Calculated properties

compound; method; remark; result
asymmetric 52.2° grain boundary (3 -4 0)/(2 -11 10) (Σ75) in fcc Cu; r2SCAN; may depend on the cell's size; "interface excess volume per area 0.21 Å; shortest Cu–Cu interatomic distance 2.29 Å"
asymmetric 26.5° grain boundary (7 -12 4)/(-13 -6 2) (Σ19) in bcc Mo; r2SCAN; -; "interface excess volume per area 0.14 Å; shortest Mo–Mo interatomic distance 2.43 Å"
asymmetrical tilt boundary (-9 16 -7)/(-1 1 0) in face-centered cubic rhodium, tilt axis [111], misorientation 25.9°; r2SCAN; -; "interface excess volume per area 0.33 Å; shortest Rh–Rh interatomic distance 2.38 Å"
the asymmetric 30.0° tilt grain boundary about [0001], (1 -2 1 0)/(1 -1 0 0) in hcp Ru; r2SCAN; -; "interface excess volume per area 0.32 Å; shortest Ru–Ru interatomic distance 2.37 Å"